DFT results

We ran SOGGA on IrCuSiS4 in Imma and found that its energy of formation is -0.63 eV/atom. When TiGe in P213 is calculated with HSE12, the computed band gap is 0.00 eV. When Ru3LuB in Pm-3m is calculated with PBEsol, the bulk modulus is 220 GPa. We ran r²SCAN on V2CGe in P63/mmc (at 3 GPa) and found that its phonon-limited resistivity at 300 K is 27.2 μΩ cm. When V2CGe (P63/mmc) at ambient pressure is measured, the resistivity is 36 μΩ cm (300 K). We ran HSE06 on WTl6O12 in R-3 and found that its density is 10.40 g/cm³, its mean distance to the nearest neighbour is 2.038 Å, its lattice constant a is 9.722 Å, its lattice constant c is 9.374 Å and its mean distance from the Tl site to its 7 nearest neighbours is 2.357 Å. When NbWCN in Pmma is calculated with PET-OMat-S (machine-learned potential), the volume is 10.7 Å³/atom. When SnGa2Ag4Sr2Si in C2 is calculated with HSE06, the energy of formation is -0.27 eV/atom. We ran PET-OMat-S (machine-learned potential) on PdPtY2P2 in P-6m2 and found that its bulk modulus is 119 GPa. We ran PBEsol on Zn3Au2CuPd6 in Cmmm (P = 20 GPa) and found that its density of states within about 0.4 eV of the Fermi level is 0.276 states/eV per atom. We ran r²SCAN on Ag4AuSn in C2 (-2.4% uniaxial strain along [001]) and found that its longest distance from Ag to its first shell of neighbours is 2.987 Å and its mean transverse strain is 0.973 %. We ran PBEsol on Al3InPSb3 in R3m and found that its lowest optical phonon at the zone centre (negative if imaginary) is 51.64 cm⁻¹. We ran LDA on MgSr2SbAs in Cmc21 (remark: doubtful: it includes the strain energy of another functional's geometry) and found that its energy of mixing from Sr2MgSb2 and Sr2MgAs2 in the Cmc21 structure is -3.749 meV/atom. We ran PBEsol on AgLuF4 in P4/mmm (remark: doubtful: two programs disagree under PBEsol) and found that its hole mass (harmonic mean over directions) is 6.748 m_e. When LiAu3Y4 in P4/mmm ((001)-plane biaxial strain: +2.4%, cell clamped out of plane) is calculated with r²SCAN, the mean distance to the nearest neighbour is 3.116 Å, the shortest distance from Li to its first shell of neighbours is 3.324 Å and the longest distance from Li to its first shell of neighbours is 3.716 Å. When Al2Ga2In3P7 in R3m is calculated with PBEsol, the energy of formation is -0.34 eV/atom. We ran MACE-MPA-0 (machine-learned potential) on Zr2Au2GaAl in P-6m2 and found that its elastic constant C44 is 67.87 GPa, its Poisson's ratio (Hill average) is 0.287, its longitudinal speed of sound in a polycrystal is 4.522 km/s, its transverse speed of sound in a polycrystal is 2.473 km/s and its elastic Debye temperature is 310.6 K. We ran CAM-B3LYP on Li2CsSb in Amm2 and found that its computed band gap is 3.46 eV. When CsRbLi2Zn2O4 in C222 (+2% uniaxial strain along [001]) is calculated with r²SCAN, the energy relative to the unstrained cell is 2.094 meV/atom and the uniaxial stress, positive in tension is 2.292 GPa. We ran MACE-MPA-0 (machine-learned potential) on Ga2In3P3As2 in R3m and found that its bulk modulus is 62 GPa. When GeSc2STe3 in R3m is calculated with r²SCAN, the computed band gap is 0.00 eV. We ran LDA on In2Y4O9 in Cm (remark: doubtful: it includes the strain energy of another functional's geometry) and found that its energy of mixing from Y2O3 and In2O3 in the C2/m structure is 32.94 meV/atom. We ran SevenNet-l3i5 (machine-learned potential) on ThSr2S4 in Cmmm and found that its shear modulus (Hill average) is 19.77 GPa, its Young's modulus (Hill average) is 49.92 GPa, its Poisson's ratio (Hill average) is 0.263, its longitudinal speed of sound in a polycrystal is 3.904 km/s, its transverse speed of sound in a polycrystal is 2.215 km/s and its elastic Debye temperature is 232.1 K. When Zr2HfScN in P4/mmm is calculated with HSEsol+SOC, the density of states within about 0.2 eV of the Fermi level is 0.660 states/eV per atom. When TaNbPt in Fmmm (on the lattice of TaNbCo) is calculated with HSE06, the computed band gap is 0.00 eV.